cubic diamond (carbon), Alᵢ defect, charge +2, 1 unpaired electron / HSE06 (remark: from a small supercell, whose images affect the defect strongly) / Al–C distance (5th nearest C atom): 1.78 angstrom / spring constant along the line from aluminum to the 5th closest carbon atom: 22.1 eV/Å² / Al–C distance (6th to 7th nearest C atoms): 1.90 angstrom / Al–C stretching force constant for the 6th to 7th nearest C atoms: 14.2 eV/Å² / Al–C distance (8th to 9th nearest C atoms): 1.92 angstrom / Al–C stretching force constant for the 8th to 9th nearest C atoms: 12.8 eV/Å²
3C-silicon carbide, Al_{Si} defect, charge -1 / HSE06 / separation between the aluminum atom and each of its 4 nearest carbon atoms: 1.97 angstrom / force constant k of the Al–C stretch (4 nearest C atoms): 9.0 eV/Å²